Calculations on an oxygen substitutional in Si (silicon) (charge 0, C2v symmetry, local vibrational mode: the highest of 2, an asymmetric Si-O-Si stretch) with RPBE at r²SCAN's lattice yield a harmonic wavenumber for a supercell of 64 lattice sites with single-k-point sampling of 773 cm^-1.